H interstitial defect in a low-density amorphous InGaZnO₄ network (5.53 g cm⁻³), 168-atom cell, configuration 2 by DD-PBE0 + transition-state theory with r²SCAN prefactors (remark: a learned potential made the glass; the activation energy is too high, to judge by measurements) → log10 of the defect diffusivity in cm²/s, charge +1, 100 °C -18.5, log10 of the defect diffusivity in cm²/s, charge +1, 200 °C -14.9, log10 of the defect diffusivity in cm²/s, charge +1, 300 °C -12.6
interstitial H in amorphous SnO2, 156-atom sample no. 1 by r²SCAN + transition-state theory (remark: a learned potential made the glass; the activation energy is too high, to judge by measurements on In-Ga-Zn oxides) → log10 of the defect diffusivity in cm²/s, charge +1, 100 °C -17.7, log10 of the defect diffusivity in cm²/s, charge +1, 200 °C -14.3, log10 of the defect diffusivity in cm²/s, charge +1, 300 °C -12.1, log10 of the defect diffusivity in cm²/s, charge +1, 400 °C -10.6
H interstitial in amorphous In-Ga-O (In:Ga = 1:2), mean of the samples by DD-PBE0 + transition-state theory with r²SCAN prefactors (remark: a learned potential made the glass; the activation energy is too high, to judge by measurements) → log10 defect diffusivity (cm²/s), 100 °C, E_F at conduction band minimum, trapping at q = -1 -20.0, log10 defect diffusivity (cm²/s), 200 °C, E_F at conduction band minimum, trapping at q = -1 -16.1, log10 defect diffusivity (cm²/s), 300 °C, E_F at conduction band minimum, trapping at q = -1 -13.5, log10 defect diffusivity (cm²/s), 400 °C, E_F at conduction band minimum, trapping at q = -1 -11.6